First-principles data

orthorhombic Sc2TeSe2 (space group Immm), scandium vacancy defect, at the chemical potential limit most favorable to the defect; r2SCAN+rVV10 with HSE06 band edges; formation energy with Fermi level at valence band top (charge -3): 3.60 eV
monoclinic S2I2O11 (space group P21/c), substitutional nitrogen on the oxygen site, defect on 4e at 0.25, 0.22, 0.81, at the chemical potentials of the phases the host would decompose to; r2SCAN+rVV10 with HSE06 band edges; formation energy with Fermi level at valence band top (charge +1): 3.92 eV; formation energy with Fermi level at valence band top (charge 0): 4.67 eV; formation energy with Fermi level at valence band top (charge -1): 6.70 eV
monoclinic CaZn3O4 (space group Cm), substitutional lithium on the zinc site, Wyckoff 2a (0.24, 0, 0.89), at the chemical potential limit that most favors the defect; r2SCAN with HSE06 band edges; formation energy with Fermi level at valence band top (charge +1): 1.02 eV; formation energy with Fermi level at valence band top (charge 0): 1.45 eV; formation energy with Fermi level at valence band top (charge -1): 2.37 eV
Li3SbO4 (space group P2/c), interstitial H, in the growth that favours it most; r2SCAN with HSE06 band edges; formation energy with Fermi level at valence band top (charge +1): -2.13 eV; formation energy with Fermi level at valence band top (charge -1): 6.82 eV
hexagonal CdS, sulfur on the cadmium site, at the chemical potential limit most favorable to the defect; r2SCAN+rVV10 with HSE06 band edges; formation energy with Fermi level at valence band top (charge +3): 1.58 eV; formation energy with Fermi level at valence band top (charge +2): 1.27 eV; formation energy with Fermi level at valence band top (charge +1): 1.38 eV; formation energy with Fermi level at valence band top (charge 0): 2.06 eV; formation energy with Fermi level at valence band top (charge -1): 3.88 eV; formation energy with Fermi level at valence band top (charge -2): 5.74 eV
Ga3Al2P3S3 (space group Pmm2), Ga vacancy, site 1a at 0 0 0, in the growth that favours it most; r2SCAN with HSE06 band edges; formation energy with Fermi level at valence band top (charge +1): 2.15 eV; formation energy with Fermi level at valence band top (charge 0): 3.53 eV; formation energy with Fermi level at valence band top (charge -2): 5.64 eV; formation energy with Fermi level at valence band top (charge -3): 7.19 eV
tetragonal PbTiO3 (space group P4mm), oxygen self-interstitial, at the chemical potential limit most favorable to the defect; r2SCAN with HSE06 band edges (remark: further charges may be stable); formation energy with Fermi level at valence band top (charge 0): 2.51 eV; formation energy with Fermi level at valence band top (charge -2): 4.91 eV
orthorhombic IrPTe (space group Pbca), substitutional arsenic on the phosphorus site, at the chemical potential limit most favorable to the defect; r2SCAN with HSE06 band edges; formation energy with Fermi level at valence band top (charge 0): 0.03 eV
rhombohedral InGeTe3 (space group R-3), interstitial hydrogen, at the chemical potential limit most favorable to the defect; r2SCAN+rVV10 with HSE06 band edges; formation energy with Fermi level at valence band top (charge +1): 0.81 eV; formation energy with Fermi level at valence band top (charge -1): 2.58 eV
rock-salt PbTe (space group Fm-3m), lead on the tellurium site, at the chemical potential limit most favorable to the defect; r2SCAN+rVV10 with HSE06 band edges; formation energy with Fermi level at valence band top (charge +4): -0.26 eV; formation energy with Fermi level at valence band top (charge +3): 0.50 eV; formation energy with Fermi level at valence band top (charge +2): 1.06 eV; formation energy with Fermi level at valence band top (charge +1): 1.13 eV; formation energy with Fermi level at valence band top (charge -1): 1.95 eV; formation energy with Fermi level at valence band top (charge -2): 2.43 eV
half-Heusler LiAlGe, aluminum on the lithium site, at the chemical potential limit most favorable to the defect; r2SCAN with HSE06 band edges (remark: further charges may be stable); formation energy with Fermi level at valence band top (charge +2): 0.96 eV; formation energy with Fermi level at valence band top (charge +1): 1.33 eV; formation energy with Fermi level at valence band top (charge 0): 1.73 eV
monoclinic Sm2CoScO6 (space group P21/c), interstitial hydrogen, at the chemical potential limit most favorable to the defect; r2SCAN with HSE06 band edges; formation energy with Fermi level at valence band top (charge +1): -1.01 eV; formation energy with Fermi level at valence band top (charge 0): 2.00 eV; formation energy with Fermi level at valence band top (charge -1): 6.57 eV